{"formula": "orthorhombic Y₃ZrAs₄", "sg": "Cmmm, #65", "case": "Zn-on-As substitution (next to 4 Y and 2 Zr), 1 of 16 replaced", "xc": "r2SCAN", "substitution energy [eV]": 3.19}
{"formula": "orthorhombic SrZn₂Al₅", "sg": "Immm, #71", "xc": "vdW-DF", "remark": "doubtful: it includes the strain energy of another functional's geometry", "E_f [eV/atom]": -0.21}
{"formula": "cubic RhZn₇", "sg": "Fm3̄m, #225", "case": "neutral C interstitial defect, 32-atom supercell", "xc": "HSE06", "density of states N(E) averaged over approximately EF ± 0.4 eV [states/eV per atom]": 0.228}
{"formula": "tetragonal Ba₂TaO₄", "sg": "I4/mmm, #139", "case": "(001)-oriented surface, slab thickness = 13.3 Å", "xc": "r2SCAN", "mean distance to the closest neighbouring atom [Å]": 2.229, "slab thickness between the outermost nuclei [Å]": 10.84, "shortest interatomic distance [Å]": 1.953}
{"formula": "tetragonal Rb₂SrSnTe₄", "sg": "I4̄2m, #121", "case": "(001)-oriented surface, slab thickness = 19.9 Å", "xc": "HSE06", "VBM depth below vacuum [eV]": 5.67}
{"formula": "monoclinic Sr₄P₂ClBr", "sg": "P2/m, #10", "xc": "PBEsol", "atomic volume [A^3/atom]": 29.9}
{"formula": "monoclinic Y₂HfZrN₄", "sg": "P2/m, #10", "case": "neutral Zr-on-Hf antisite defect, 32-atom supercell", "xc": "PBEsol", "density of states N(E) averaged over approximately EF ± 0.4 eV [states/eV per atom]": 0.225}
{"formula": "monoclinic In₃Ga₃S₂Te₄", "sg": "Cm, #8", "xc": "revTPSS", "remark": "doubtful: it includes the strain energy of another functional's geometry", "E_f [eV/atom]": -0.34}